{"compound": "antipolar orthorhombic (Pbca) Hf0.5Zr0.5O2 with Sn on 6.25% of the cation sites", "system": "clamped to the polar phase's (111) plane at -2% biaxial strain, in its own lowest orientation, one quasi-random Hf15Zr15Sn2O64 cell", "method": "r2SCAN+rVV10", "remark": "not checked against measurements", "total energy difference with respect to the Pca2_1 ferroelectric film [meV per formula unit]": -24.8}
{"compound": "tetragonal (P42/nmc) HfO2 with Gd on 6.25% of the cation sites and compensating vacancies on 1.56% of the O sites", "system": "clamped to the polar phase's (001) plane at 0% biaxial strain, in its own lowest orientation, one quasi-random Hf30Gd2O63 cell", "method": "r²SCAN", "remark": "the same calculation in r2SCAN+rVV10 missed its lab check; the tetragonal cell is distorted, and is tetragonal only on average", "total energy difference with respect to the Pca2_1 ferroelectric film [meV per formula unit]": 39.3}